DFT results

The 24 Ga atoms in low-density a-InGaZnO4 model with ρ = 5.53 g·cm⁻³ (sample 6, generated by quenching, no defect introduced) was studied in r2SCAN with semicore states (remark: such values missed their lab check; a learned potential made the glass), where its mean size of the quadrupole coupling C_Q of ⁷¹Ga (over all) equals 17.8 MHz, its mean size of the quadrupole coupling C_Q of ⁷¹Ga (over the 21 bonded to 4 O) equals 18.1 MHz and its mean size of the quadrupole coupling C_Q of ⁷¹Ga (over the 3 bonded to 5 O) equals 16.3 MHz.